Q: What does ωB97X-D3(BJ) give for gaseous AlO(OH)⁺ (doublet, cation of: hydroxooxoaluminium)?
A: The shortest Al-O distance (center to ligand) is 1.588 Å, the longest Al-O distance (center to ligand) is 1.705 Å and the O-Al-O angle is 180 degrees.

Q: What does ωB97X-D3(BJ) give for gaseous Al(O2CH)3⁻ (doublet, rearranged, anion of: tris(formato)aluminium) (remark: the ion is at best metastable)?
A: The shortest Al-O distance is 1.781 Å.

Q: What does DFT-r2SCAN give for Al₂O₃ [R3̄c] (corundum phase, under uniaxial tensile stress in the [21̄1̄3] direction)?
A: The shortest Al-O distance (among the unstrained crystal's neighbours, at the highest stress) is 1.83 Å and the longest Al-O distance (among the unstrained crystal's neighbours, at the highest stress) is 2.33 Å.

Q: What does ωB97X-D3(BJ) give for gaseous Al(acac)3⁻ (doublet, anion of: tris(acetylacetonato)aluminium)?
A: The shortest Al-O distance (center to ligand) is 1.818 Å, the longest Al-O distance (center to ligand) is 1.951 Å, the smallest O-Al-O angle is 86 degrees and the largest O-Al-O angle is 173 degrees.